Calculated properties

| formula | case | functional | remark | result |
|---|---|---|---|---|
| the reaction CHCHCHCCHCH* + O* → CHCHCCHCCH* + OH* on Rh(100) | - | harmonic transition-state theory on rev-vdW-DF2 | this method missed its lab check on barriers | log10 k$_{fwd}$ (s⁻¹ per site, unit coverages) at 200 °C -2.7; log10 k$_{fwd}$ (s⁻¹ per site, unit coverages) at 300 °C 0.0; log10 k$_{fwd}$ (s⁻¹ per site, unit coverages) at 400 °C 1.9; lg(k$_{rev}$/s⁻¹) at 300 °C, site-normalised, unit coverages -2.7 |
| IrH(PF$_{3}$)$_{4}$* → Ir(PF$_{3}$)$_{4}$* + H* on Ir(111) precovered with 3.7 N/nm² | surface cell area 1.61 nm² | harmonic transition-state theory on RPBE//rev-vdW-DF2 | an adsorbed state may be short-lived; the barrier may be too low, as DFT didn't follow the whole path; the reactant is unbound in this method, so this means little | lg(k$_{fwd}$/s⁻¹) at 200 °C -0.4; lg(k$_{fwd}$/s⁻¹) at 300 °C 1.8; lg(k$_{fwd}$/s⁻¹) at 400 °C 3.3 |
| the reaction NiCp(NO)* → Ni(Cp)* + NO* on Si-terminated NiSi2(111) precovered with 5.2 CH3 per nm² | 1.15 nm² cell | harmonic transition-state theory on rev-vdW-DF2 | this method missed its lab check on clean surfaces' barriers; may be too fast, as any rise to the separated fragments isn't counted | lg(k$_{fwd}$/s⁻¹) at 200 °C 7.8; lg(k$_{fwd}$/s⁻¹) at 300 °C 8.8; lg(k$_{fwd}$/s⁻¹) at 400 °C 9.6; log10 of the probability of reaction per impinging gas molecule at 300 °C, provided the layer does not block it -0.5 |
| surface reaction (CH3)2NNH2* → N(CH3)2* + NH2* on Ru(0001) precovered with 1.9 (Cp)/nm² | 1.59 nm² cell | harmonic transition-state theory on r2SCAN+rVV10//rev-vdW-DF2 | the same calculation in rev-vdW-DF2 missed its lab check on clean surfaces' barriers; may be too fast, as any rise to the separated fragments isn't counted | lg(k$_{fwd}$/s⁻¹) at 200 °C 8.5; lg(k$_{fwd}$/s⁻¹) at 300 °C 9.3; lg(k$_{fwd}$/s⁻¹) at 400 °C 9.9 |
| N(CH$_{3}$)$_{3}$ release from AlH$_{3}$(N(CH$_{3}$)$_{3}$)* on Mo(110) precovered with 5.3 Br per nm², leaving AlH$_{3}$* and N(CH$_{3}$)$_{3}$* | surface cell area 1.12 nm² | harmonic transition-state theory on rev-vdW-DF2 | this method missed its lab check on clean surfaces' barriers; the layer rearranges into a higher form than its reference, and a lower one may exist; it may split as it lands; only an estimate, as no saddle converged; may be too fast, as any rise to the separated fragments isn't counted | lg(k$_{fwd}$/s⁻¹) at 200 °C -3.5; lg(k$_{fwd}$/s⁻¹) at 300 °C -0.4; lg(k$_{fwd}$/s⁻¹) at 400 °C 1.8 |
| H loss from CoH(PF$_{3}$)$_{4}$* to give Co(PF$_{3}$)$_{4}$* and H* on the Si-terminated (111) facet of CoSi$_{2}$ already carrying 6.1 Co adatoms per nm² | surface cell area 1.49 nm² | harmonic transition-state theory on optB88-vdW//rev-vdW-DF2 | the same calculation in rev-vdW-DF2 missed its lab check on clean surfaces' barriers; an adsorbed state may be short-lived; the barrier may be far too high, as the path may not begin at the reactant's lowest pose; the program warned about an electronic state; only an estimate, as no saddle converged; may be too fast, as any rise to the separated fragments isn't counted | lg(k$_{fwd}$/s⁻¹) at 200 °C 6.6; lg(k$_{fwd}$/s⁻¹) at 300 °C 7.4; lg(k$_{fwd}$/s⁻¹) at 400 °C 8.0 |
| CH$_{2}$ICH* → CH$_{2}$CH* + I* on W(110) | - | harmonic transition-state theory on r2SCAN+rVV10//rev-vdW-DF2 | the same calculation in rev-vdW-DF2 missed its lab check on barriers; the saddle is mainly another motion than the bond's breaking | lg(k$_{fwd}$/s⁻¹) at 200 °C 12.1; lg(k$_{fwd}$/s⁻¹) at 300 °C 12.2; lg(k$_{fwd}$/s⁻¹) at 400 °C 12.2; lg(k$_{rev}$/s⁻¹) at 300 °C, site-normalised, unit coverages -12.4 |
| reaction Al(C2H5)(acac)* → Al(C2H5)* + acac* on Al/Cu-terminated θ-CuAl2(101) | acac: acetylacetonate | harmonic transition-state theory on rev-vdW-DF2 | this method missed its lab check on barriers | lg(k$_{fwd}$/s⁻¹) at 200 °C 0.7; lg(k$_{fwd}$/s⁻¹) at 300 °C 3.2; lg(k$_{fwd}$/s⁻¹) at 400 °C 5.0; lg(k$_{rev}$/s⁻¹) at 300 °C, site-normalised, unit coverages 7.4 |
| reaction CH3* → CH2* + H* on Si-terminated MnP-type RhSi(011) (axes b < a < c) precovered with 8.8 CH3 per nm² | surface cell area 1.58 nm² | harmonic transition-state theory on r2SCAN+rVV10//rev-vdW-DF2 | the same calculation in rev-vdW-DF2 missed its lab check on clean surfaces' barriers; the layer rearranges into a lower form than its reference; the layer has a lower arrangement that the search missed; counts from the reactant's rearranged layer; the search may have missed a lower arrangement of the layer | lg(k$_{fwd}$/s⁻¹) at 200 °C 5.2; lg(k$_{fwd}$/s⁻¹) at 300 °C 6.5; lg(k$_{fwd}$/s⁻¹) at 400 °C 7.5 |
| reaction SiH3N(CH3)2* → N(CH3)2* + SiH3* on Si-terminated NbSi2(10-12) precovered with 3.9 N(CH3)2 per nm² | surface cell area 1.53 nm² | harmonic transition-state theory on RPBE//rev-vdW-DF2 | an adsorbed state may be short-lived; the layer rearranges into a higher form than its reference, and a lower one may exist; the barrier may be far too high, as the top wasn't joined to the reactant; a lower path, on which other bonds change too, may exist; no saddle, as the path falls straight to the products; may be too fast, as any rise to the separated fragments isn't counted; the reactant is unbound in this method, so this means little | lg(k$_{fwd}$/s⁻¹) at 200 °C -14.7; lg(k$_{fwd}$/s⁻¹) at 300 °C -10.6; lg(k$_{fwd}$/s⁻¹) at 400 °C -7.6 |
| the reaction Zr(CH3)Cp2Cl* → ZrCp2Cl* + CH3* on Al-terminated D023-ZrAl3(110) | - | harmonic transition-state theory on optB88-vdW//rev-vdW-DF2 | the same calculation in rev-vdW-DF2 missed its lab check on barriers; only an estimate, as no saddle converged | lg(k$_{fwd}$/s⁻¹) at 200 °C 6.3; lg(k$_{fwd}$/s⁻¹) at 300 °C 7.4; lg(k$_{fwd}$/s⁻¹) at 400 °C 8.2; lg(k$_{rev}$/s⁻¹) at 300 °C, site-normalised, unit coverages 1.4 |
| SiH$_{2}$Cl* dissociation to SiHCl* and H* on C54-phase TiSi$_{2}$(131) with mixed Si/Ti termination (indexed with a < b < c) | - | harmonic transition-state theory on optB88-vdW//rev-vdW-DF2 | the same calculation in rev-vdW-DF2 missed its lab check on barriers | lg(k$_{fwd}$/s⁻¹) at 200 °C 9.9; lg(k$_{fwd}$/s⁻¹) at 300 °C 10.5; lg(k$_{fwd}$/s⁻¹) at 400 °C 10.9; lg(k$_{rev}$/s⁻¹) at 300 °C, site-normalised, unit coverages 7.8 |